Nb2W2SSe7 (Pm), -2% biaxial strain in the (001) plane by PBE+D3(BJ) → maximum first-shell bond length around selenium 2.583 angstrom, out-of-plane strain ε_⊥ for the (001) orientation 0.638 %
ordered Zn0.5Hg0.5S0.75Se0.25 (Pmm2) by PBE → maximum first-shell bond length around selenium 2.672 angstrom
KFeSe2 (C2/c), +1% biaxial strain in the (001) plane by r2SCAN → maximum first-shell bond length around selenium 2.367 angstrom, out-of-plane strain ε_⊥ for the (001) orientation -0.353 %
Mo3NbS3Se2Te3 (Pm), +2.25% uniaxial strain parallel to [100] by PBE+D3(BJ) → maximum first-shell bond length around selenium 2.563 angstrom, mean transverse normal strain -0.393 %
AlAuSe2 (Pmn2_1), -1.2% uniaxial strain parallel to [100] by PBE+D3(BJ) → maximum first-shell bond length around selenium 2.612 angstrom, mean transverse normal strain 0.602 %
SSeSn (C2/m), -2.25% uniaxial strain parallel to [010] by PBE+D3(BJ) → maximum first-shell bond length around selenium 2.725 angstrom, mean transverse normal strain 0.699 %
beta-stannous selenide by rev-vdW-DF2 → maximum first-shell bond length around selenium 3.025 angstrom
CrSe2V (C2/m), -1% isotropic strain within the (001) plane by PBE → maximum first-shell bond length around selenium 2.665 angstrom, out-of-plane strain ε_⊥ for the (001) orientation 1.051 %
Mo2NbSe8W (Imm2), -1.5% isotropic strain within the (010) plane by PBE+D3(BJ) → maximum first-shell bond length around selenium 2.571 angstrom, out-of-plane strain ε_⊥ for the (010) orientation 0.591 %
CdS3Se3Zn5 (Cm), +1.5% isotropic strain within the (100) plane by LDA → maximum first-shell bond length around selenium 2.569 angstrom, out-of-plane strain ε_⊥ for the (100) orientation -1.022 %
ZrSnS2Se2 (Cm), +1.2% biaxial strain in the (100) plane by r²SCAN+D3(BJ) → maximum first-shell bond length around selenium 2.791 angstrom, out-of-plane strain ε_⊥ for the (100) orientation -0.953 %
Pb3SSe2 (C2/m), +2.4% isotropic strain within the (001) plane by r2SCAN → maximum first-shell bond length around selenium 3.123 angstrom
ordered Sn0.5Ge0.5Se0.125Te0.875 (Cm), -1.5% isotropic strain within the (100) plane by r2SCAN → maximum first-shell bond length around selenium 3.375 angstrom, out-of-plane strain ε_⊥ for the (100) orientation 2.213 %
NbSe5Ta (Amm2), 1.5 GPa by PBEsol → maximum first-shell bond length around selenium 2.631 angstrom, relative volume change -2.334 %
GePbSSe (Pm), +1.2% isotropic strain within the (001) plane by rev-vdW-DF2 → maximum first-shell bond length around selenium 3.230 angstrom, out-of-plane strain ε_⊥ for the (001) orientation -0.577 %
MoReS2Se2 (Pm), +1.2% isotropic strain within the (001) plane by PBE+D3(BJ) → maximum first-shell bond length around selenium 2.573 angstrom, out-of-plane strain ε_⊥ for the (001) orientation -0.634 %